Crystal	System	Method	Remark	Result
clean iridium (111) surface	reaction RuO4 → RuO3* + O*, 10 Pa gas pressure, 1.02 nm² cell	transition-state theory on r²SCAN+rVV10	this method missed its lab check on sticking probabilities; a higher saddle may lie on the way; a lower, reacted state exists; an upper limit; no saddle was found	lg(r_net / s⁻¹) per site, competing pathways excluded, T = 150 °C 4.3; lg(r_net / s⁻¹) per site, competing pathways excluded, T = 250 °C 4.3; lg(r_net / s⁻¹) per site, competing pathways excluded, T = 350 °C 4.2; lg(r_net / s⁻¹) per site, competing pathways excluded, T = 450 °C 4.2
anatase TiO2 with 4 interstitial H and 1 Ti vacancy in 8 formula units	lowest-energy arrangement identified, zero stress, space group P1, ideal anatase setting with a ≤ b, monodomain, clamped (constant-strain) response at 0 K	r²SCAN+rVV10 with PBEsol's Born charges and ε∞	this method missed its lab check	a-axis large-signal dielectric constant κ for a ±1 MV/cm field swing 44.6; change in a-axis polarization from 0 to 1 MV/cm for the field polarity with the smaller response 3.80 μC/cm²; stored energy density ∫E dP from 0 to 1 MV/cm along a, in the stiffer sense 1.89 J/cm³; a-axis polarisation induced by a field of 1 MV/cm in the more polarisable sense 3.93 μC/cm²; volumetric energy density on charging to 1 MV cm⁻¹ in the dielectrically softer sense along a 1.96 J/cm³